First-principles data

Ca$_{2}$OS (Pmmn) was studied in r2SCAN meta-GGA, where its κ$_{L}$ along the highest-κ direction at 300 K (r2SCAN, BTE) equals 8.62 W m-1 K-1.
Within r2SCAN meta-GGA, HgCd4Te5 (I-4) (temperature: 300) is found to have a κ$_{L}$ along the highest-κ direction at 300 K (r2SCAN, BTE) of 1.64 W m-1 K-1, a Tr(κ$_{L}$)/3 of the isotopically pure material at 300 K (BTE, r2SCAN functional) of 1.57 W m-1 K-1, a Γ$_{4ph}$/Γ$_{total}$ of heat-carrying phonons at 300 K (r2SCAN, BTE) of 26.3 %, a phonon MFP at 50% of cumulative κ$_{L}$ at 300 K from the Boltzmann transport equation with r2SCAN of 99.7 nm, a κ$_{ph}$,a (300 K, r2SCAN BTE) of 1.64 W m-1 K-1 and a κ$_{lat}$,b (300 K, BTE, r2SCAN) of 1.64 W m-1 K-1.